First-principles data

the gas-phase reaction Mo(C2Me2)(CO)5 → Mo(CO)5 + butyne, C2Me2: 2-butyne, butyne: 2-butyne / a collision-limit estimate on r2SCAN-D4//PBE0-D3(BJ) (remark: not checked against measurements) / log10 of an upper bound on the high-pressure rate constant in s⁻¹ (200 °C): 6.3 / log10 of an upper bound on the high-pressure rate constant in s⁻¹ (300 °C): 8.4 / log10 of an upper bound on the high-pressure rate constant in s⁻¹ (400 °C): 9.8
zinc-blende GaAs, missing As atom (v(As)), net spin 1 μB at charge 0 and 0 μB at charge -1 / DD-r2SCAN + one-dimensional multiphonon theory with HSE06 coupling (remark: one charge is never the lowest (negative U); one vibration describes it poorly; such values missed their lab check badly, and real capture can be far faster) / direct multiphonon capture cross-section at 300 K (electron capture at charge 0): 3.4e-14 cm²
isolated As⁰–Nb⁰ atom pair, lowest electronic state found, head-on collision, by centre-of-mass energy / scalar-relativistic LDA (remark: not checked against measurements) / distance of closest approach (at 1000 eV): 0.618 Å / distance of closest approach (at 3000 eV): 0.4425 Å
Sn adsorbed on free-standing single-layer 2H-MoSe2 / rev-vdW-DF2 / most stable charge with Fermi level in mid gap: 0.00 e
diamond cubic Si, substitutional B next to a Si vacancy (B(Si)–v(Si)), net spin 0 μB at charge +1 and 1 μB at charge 0 / HSE (remark: from an extrapolated curve; such barriers missed their lab check, and real ones can be far lower) / classical capture barrier from the configuration-coordinate curves (electron capture at charge +1): 1.09 eV
Br2 adsorbed on bare W(110), coverage 0.88 per nm², reacted: split into 2 × Br (on W), 1 Br-Br bond opened / r2SCAN+rVV10 / shortest bond from adsorbate Br to surface W: 2.64 Å
Ti5Si3 in #193, Au diffusion by exchange with a vacancy, on Ti's site, paired with a vacancy of Ti / RPBE on r2SCAN geometries (remark: not checked against measurements; activation energies built on it missed their lab check) / migration barrier (along [001]): 2.47 eV / upper bound on the migration barrier (in all three dimensions): 2.98 eV / top of the highest hop in which the guest moves (above the lowest guest-vacancy pair): 1.05 eV
the gas-phase dissociative electron attachment e⁻ + PhEt → Ph + C2H5⁻, parent molecule: ethylbenzene / r2SCAN-D4//ωB97X-D3(BJ) (remark: not checked against measurements) / thermochemical threshold energy at 0 K: 4.36 eV
reaction Mo(Cp)* → Mo(cyclo[CCHCHCHCH])* + H* on Si-terminated hexagonal MoSi2(10-11) / r2SCAN+rVV10//rev-vdW-DF2 (remark: the same calculation in rev-vdW-DF2 missed its lab check) / activation barrier from the adsorbed reactant: 1.62 eV
adsorbate-free Al (111) facet, Br atom (bonded to Al of the surface) of reacted HBr (split into Br (on Al) and H (on Al)), coverage 0.91 per nm² / PBEsol ΔSCF on r2SCAN+rVV10 geometries (remark: not checked against measurements; other products may be lower) / core-level Br 3d5/2 binding-energy shift (relative to Br bonded to H in gaseous HBr, after adding the adsorbate-free surface's work function): -4.77 eV
Ru(0001)-(2×2) with 0.25 ML of O in hcp sites, surface Ru atom (bonded to 9 Ru, and to Cl and Si of the adsorbate; 1.2 Å below the adsorbate-free surface's top heavy atom) beside reacted SiH3Cl (split into ClHSi (on O and Ru) and 2 × H (on Ru)), coverage 0.99 per nm² / PBEsol ΔSCF on r2SCAN+rVV10 geometries (remark: its lab check passed, but had no case like this; other products may be lower) / core-level Ru 3d5/2 binding energy (from the Fermi level, calibrated to one measured line): 279.76 eV / core-level Ru 3d5/2 binding-energy shift (relative to the substrate's own line): -0.23 eV
the reaction Ir(CH3C(O)CHC(CH2)O)(CO)2* → Ir(CO)2* + CH3C(O)CHC(CH2)O* on Al/Ir-terminated IrAl(110) / r2SCAN+rVV10//rev-vdW-DF2 (remark: this method puts whole depositions too far uphill) / reaction energy (each species adsorbed separately): -0.37 eV
amorphous HfO2 between TiN(001) electrodes, O atom (bonded to 3 Hf at 2.15 to 2.21 Å and 1 Ti at 2.21 Å; 2.2 Å into the amorphous HfO2 from the electrode's outer plane) in a stack / r2SCAN ΔSCF (remark: atoms' shifts narrowly missed their lab check; one small model of the interface; the stack has a lower, rebuilt form; the oxide's binding energies are probably too high) / core-level O 1s binding energy (from the Fermi level, calibrated to one measured line): 531.47 eV
a-SiO2 with 4.1 OH/nm², reaction O-H* + O-WF5* → (O)2WF4* + HF (later ligand exchange; following O-H* + WF6 → O-WF5* + HF; the grafted W is bonded to one O of the surface), 1.45 nm² cell / transition-state theory on rev-vdW-DF2//r2SCAN+rVV10 (remark: r2SCAN+rVV10 missed its lab check on barriers; one patch of a glass that a learned potential made) / log10 of the rate constant of crossing the barrier in s⁻¹ (100 °C): -1.8 / log10 of the rate constant of crossing the barrier in s⁻¹ (200 °C): 0.8 / log10 of the rate constant of crossing the barrier in s⁻¹ (300 °C): 2.4 / log10 of the rate constant of crossing the barrier in s⁻¹ (400 °C): 3.6
amorphous Ga-Zn oxide (Ga:Zn = 1:2), Ga atom (bonded to 4 O; 2.96 Å from the defect) at an O vacancy (charge +2; the missing O was bonded to 2 Ga and 2 Zn; nearest metals Ga at 2.1 Å, Zn at 2.4 Å, Zn at 2.8 Å, Ga at 3.0 Å and Zn at 3.4 Å) / HSE06 on r2SCAN geometries (remark: such values missed their lab check; a learned potential made the glass; includes a lasting rearrangement of the glass; the sign means little, as η is near 1) / quadrupole coupling C_Q of ⁷¹Ga: -33.5 MHz
gas-phase dissociation AlH2(NEt2) → AlH2 + NEt2 / ωB97M-V//ωB97X-D3(BJ) (remark: not checked against measurements) / bond dissociation energy at 0 K: 4.05 eV
H-passivated GaP(001) with a 2×2 reconstruction, reaction SiH4(g) + H* → SiH3* + H2(g) (exchange with a surface group; the molecule's H atom bonds to the surface group's H atom, and the rest of the molecule stays on the surface) at a surface P atom, one H on each dimer, 1.18 nm² cell / transition-state theory on rev-vdW-DF2//r2SCAN+rVV10 (remark: not checked against measurements) / log10 of the rate of crossing the barrier in s⁻¹ (from the gas at 1 Torr, per free site, 400 °C): -5.5 / log10 of the rate of crossing the barrier in s⁻¹ (from the gas at 1 Torr, per free site, 550 °C): -3.9 / log10 of the rate of crossing the barrier in s⁻¹ (from the gas at 1 Torr, per free site, 700 °C): -2.8 / log10 of the rate constant of crossing the barrier in s⁻¹ (from the adsorbed state, 400 °C): 1.8
gaseous TiCl3(StBu)⁺, doublet, cation of: (tert-butanethiolato)trichlorotitanium / ωB97X-D3(BJ) (remark: the ion is at best metastable) / Hirshfeld charge on the Ti atom: 0.46 e / Hirshfeld charge on each Cl atom: -0.01 e / Hirshfeld charge on the tert-butanethiolato ligand: 0.57 e / Hirshfeld spin population on the Ti atom: 0.02 / Hirshfeld spin population on each Cl atom: 0.03 / Hirshfeld spin population on the tert-butanethiolato ligand: 0.93
MoO2I adsorbed on Mo(321) / rev-vdW-DF2 (remark: this method missed its lab check; some starts fell apart, so it may be short-lived) / adsorption energy (negative if bound): -6.91 eV / formation energy (against Mo(s), HI(g), H2O(g) and H2(g)): -5.15 eV
amorphous oxide with a metal composition of In:Ga:Zn = 1:2:1, O atom (neighbours Ga at 1.85 Å (which has 3 O), In at 2.16 Å (4 O), In at 2.22 Å (5 O); 3.43 Å from the defect) at an O vacancy (charge +1; the missing O was bonded to 2 Ga and 1 Zn; nearest metals Zn at 1.8 Å, Ga at 1.8 Å, Ga at 2.9 Å, Ga at 3.2 Å and Ga at 3.2 Å) / HSE06 on r2SCAN geometries (remark: a learned potential made the glass; this form is never the stable one in HSE06) / net s spin on the atom (in its PAW sphere): 0.004 electrons / net p spin on the atom (in its PAW sphere): 0.054 electrons
reaction ring-C6* → chain-C6* on Al/Sc-terminated Al3Sc(111), chain-C6: a chain of bare carbon atoms, ring-C6: a ring of bare carbon atoms / harmonic transition-state theory on optB88-vdW//rev-vdW-DF2 (remark: the same calculation in rev-vdW-DF2 missed its lab check on barriers) / log10 of the forward rate constant in s⁻¹ (200 °C): -0.7 / log10 of the forward rate constant in s⁻¹ (300 °C): 1.9 / log10 of the forward rate constant in s⁻¹ (400 °C): 3.7 / log10 of the backward rate constant in s⁻¹ (300 °C): 6.6
excess Ru atom in non-crystalline Al2SiO5, charge -1, Fermi level at mid-gap, mean over cells' lowest sites / r2SCAN+rVV10 on r2SCAN geometries (remark: not checked against measurements; a learned potential made the glass) / solution energy (against bulk Ru): 4.81 eV / solution energy (against a free Ru atom): -1.86 eV
the gas-phase dissociation GeH3(vinyl) → GeH3 + C2H3 / CCSD(T)//ωB97X-D3(BJ) (remark: not checked against measurements) / bond dissociation energy at 0 K: 3.66 eV
amorphous oxide with a metal composition of In:Ga:Zn = 1:3:2, Ga atom (bonded to 4 O; 3.35 Å from the defect) at an O vacancy (charge +2; the missing O was bonded to 1 Ga and 2 Zn; nearest metals Zn at 2.4 Å, Zn at 2.6 Å, Ga at 2.8 Å, Ga at 3.4 Å and Ga at 3.4 Å) / HSE06 on r2SCAN geometries (remark: such values missed their lab check; a learned potential made the glass) / quadrupole coupling C_Q of ⁷¹Ga: 10.2 MHz